{"compound": "clean C54-TiSi2(001)", "system": "surface Ti atom (bonded to 8 Si, and to Cl of the adsorbate; 0.1 Å above the adsorbate-free surface's top heavy atom; one of 2 alike) beside intact adsorbed WCl5, surface concentration Γ = 0.64 nm⁻²", "method": "r2SCAN ΔSCF on r2SCAN+rVV10 geometries", "remark": "its lab check passed, but had no case like this; the thin slab distorts; the surface is metastable, as it has a lower form; its calibration, in a metal, may not carry over; at best metastable, as a reacted form is lower", "Ti 2p3/2 BE (vs. EF, one-point calibration to experiment) [eV]": 454.05}
{"compound": "gaseous Cr(C2H4)(CO)4", "system": "name: tetracarbonyl(ethylene)chromium", "method": "ωB97M-V//ωB97X-D3(BJ)", "remark": "not checked against measurements; far from the other functionals; the double hybrid and the other functionals disagree; a ground state's spin is unsure", "adiabatic ionization potential [eV]": 6.96}
{"compound": "amorphous InGaZnO4", "system": "Zn atom (bonded to 4 O; 2.47 Å from the defect) at interstitial H (charge -1; as H on metal; nearest metals Zn at 1.6 Å, In at 1.9 Å, Zn at 2.5 Å, Ga at 3.5 Å and Ga at 3.5 Å)", "method": "DFT-r2SCAN", "remark": "such values missed their lab check; a learned potential made the glass; usually not the lowest form at this charge", "⁶⁷Zn quadrupolar coupling constant C_Q [MHz]": 21.7, "quadrupolar asymmetry": 0.85}
{"compound": "ZrO2(001) (monoclinic, hydroxylated, bridging OH at 7.5 nm⁻²)", "system": "Hf atom (in C4H13HfN2O; bonded to 2 N and O, and to 3 O of the surface) of the adsorbed product of the step O-Hf(NMe2)3* + H2O → O-Hf(NMe2)2(OH)* + HNMe2 (earlier: Hf(NMe2)4 binds at O-H and loses NMe2 as HNMe2), surface concentration Γ = 0.93 nm⁻²", "method": "PBEsol ΔSCF on r2SCAN+rVV10 geometries", "remark": "its lab check passed, but had no case like this; its calibration, in a metal, may not carry over; the product may have lower forms; less sure for a transition metal in a compound", "Hf 4f7/2 core ionization energy (relative to the vacuum level of the surface with no adsorbate, calibrated using one experimental peak) [eV]": 20.30}
{"compound": "SnS-type monolayer of PbSnS2 (Sn and S above, Pb and S below)", "system": "paraelectric reference structure, lattice constants of the ferroelectric phase", "method": "DFT-PBEsol", "remark": "not checked against measurements", "energy relative to the polar phase [meV per 4-atom cell]": 2.97}
{"compound": "W at the coherent twin boundary of a Σ3 (111)[1-10] symmetric tilt bicrystal of fcc Ir", "system": "solute concentration per unit boundary area: 1.3 nm⁻²", "method": "RPBE", "remark": "the same calculation in r2SCAN missed its lab check", "lowest segregation energy E_seg,min with respect to the most stable solute site in bulk Ir (negative if bound) [eV]": -0.07}
{"compound": "a 4-atom Sb cluster on bare InP(110)", "system": "lowest form found, unreacted with the surface", "method": "rev-vdW-DF2", "remark": "the same calculation in r2SCAN+rVV10 missed its lab check", "Eb = [n E_adatom/slab − E_cluster/slab − (n − 1) E_slab]/n [eV]": 0.77, "dissociation energy for loss of one atom as an isolated adatom [eV]": 1.59, "energy released per atom on forming the adsorbed cluster from free gas-phase atoms (positive if exothermic) [eV]": 2.95, "energy to split into supported clusters of 2 and 2 atoms [eV]": 1.75}
{"compound": "reaction Si(CH3)(N(C(CH3)(NCH(CH3)2))(CH(CH3)2))* → SiN(C(CH3)(NCH(CH3)2))(CH(CH3)2)* + CH3* on Co(0001)", "method": "rev-vdW-DF2", "remark": "not checked against measurements", "ΔE of reaction with adsorbates at infinite separation [eV]": 0.22}